DFT results

1. Pd5PtAl2 (Pbam): r2SCAN computed band gap 0.00 eV